Calculated properties

trigonal YAgScGaO₅ [P31m] by hybrid DFT (HSE06) → theoretical Eg^dir 3.77 eV
monoclinic Ca₉Sc₂O₁₂ [C2/m] by hybrid DFT (HSE06) → theoretical Eg^dir 5.33 eV, density 3.38 g/cm3, signed distance to the hull of all other phases (positive above) 35 meV/atom
rhombohedral TlTaF₆ [R3̄] by hybrid DFT (HSE06) → theoretical Eg^dir 6.31 eV
trigonal ordered Hg₀.₂₅Zn₀.₇₅Te [P3m1] by hybrid DFT (HSE06) → theoretical Eg^dir 1.30 eV, theoretical Eg (with SOC) 0.98 eV
trigonal Ra₃Ga₃NbSi₂O₁₄ [P321] by hybrid DFT (HSE06) → theoretical Eg^dir 5.18 eV
tetragonal Ca₄ZnO₅ [I4] by r2SCANh → theoretical Eg^dir 4.84 eV, density 3.91 g/cm3, signed distance to the hull of all other phases (positive above) 63 meV/atom
orthorhombic Li₂MgCl₄ [Imma] by hybrid DFT (HSE06) → theoretical Eg^dir 6.93 eV
tetragonal MgCdZn₂S₄ [I4̄] by hybrid DFT (HSE06) → theoretical Eg^dir 3.27 eV
Nb2S3 [P6322] by DFT (r2SCAN) → theoretical Eg^dir 0.52 eV, theoretical Eg (with SOC) 0.31 eV
triclinic Ca₂Lu₆Hf₂Te₁₅ [P1̄] by DFT (r2SCAN) → theoretical Eg^dir 1.40 eV
monoclinic Hf₄O₇(CO₃) [P2₁] by hybrid DFT (HSE06) → theoretical Eg^dir 5.45 eV
SrAcMgAsO6 [P42/mmc] by hybrid DFT (HSE06) → theoretical Eg^dir 4.75 eV, theoretical Eg (with SOC) 4.74 eV
monoclinic Mg₁₀Ni₅Sc₄O₂₁ [C2/m] by hybrid DFT (HSE06) → theoretical Eg^dir 4.98 eV, density 4.38 g/cm3, signed distance to the hull of all other phases (positive above) 48 meV/atom
Mn8Fe3H22 [P-43m] by hybrid DFT (HSE06) → theoretical Eg^dir 2.22 eV
monoclinic TlGeCl₃ [P2₁/m] by hybrid DFT (HSE06) → theoretical Eg^dir 4.01 eV
Ca3V2H4Si2O8 [I41/acd] by hybrid DFT (HSE06) → theoretical Eg^dir 3.47 eV